Calculated properties

crystal & system & method & remark & formation energy ΔE$_{f}$ with respect to 0.667 TiO$_{2}$ + 0.333 SnO$_{2}$, both in the rutile structure [meV per formula unit] \\
\hline
rutile (101) TiO$_{2}$/SnO$_{2}$ SL & period of 2 + 1 cation planes, relaxed to zero stress & HSE06 on r2SCAN+rVV10 geometries & not checked against measurements; the rutile cell can't hold a distortion that may lower it & 64.2 \\